compound & case & method & remark & result \\
\hline
thermal ALD of ruthenium on Ru(0001) with Ru$_{3}$(CO)$_{12}$ as the precursor, followed by HI and then H$_{2}$ & doses: 10 Pa for 2 s then 100 Pa for 10 s then 100 Pa for 10 s, with 5 s purges & a mean-field microkinetic model on r2SCAN+rVV10//rev-vdW-DF2 (worse than guessing on published processes) & this model missed its lab check; the model has no sink for the precursor's carbon, so any that stays limits growth; self-limited growth & net Ru growth per cycle at 100 °C 0.24 atoms/nm² \\
thermal ALD of RuSi on Ru/Si-terminated CsCl-type RuSi(110) from Ru(dmbd)(CO)3, then SiH2I2 & doses: 10 Pa for 2 s then 100 Pa for 10 s, with 5 s purges, dmbd: 2,3-dimethylbutadiene & a mean-field microkinetic model on optB88-vdW//rev-vdW-DF2 (worse than guessing on published processes) & this model missed its lab check; growth from the precursor alone may be false; the model has no sink for the precursor's carbon, so any that stays limits growth; some by-products' volatility is assumed; self-limited growth, off the film's composition, with solid C favoured & net Ru growth per cycle at 300 °C 0.51 atoms/nm²; net Si growth per cycle at 300 °C 0.77 atoms/nm²; net Ru growth per cycle at 400 °C 1.6 atoms/nm²; net Si growth per cycle at 400 °C 2.4 atoms/nm² \\